DFT results

Compound & Symmetry & System & Functional & Remark & Result \\
\hline
SrAg$_{2}$Te$_{2}$ & C2/c, monoclinic & - & r2SCAN+SOC & doubtful: it includes the strain energy of another functional's geometry & formation energy -0.79 eV per atom \\
NiVO4 & C2/m & -1.5% uniaxial strain along [010] & r2SCAN+rVV10 & - & net magnetic moment 0.17 μB per atom \\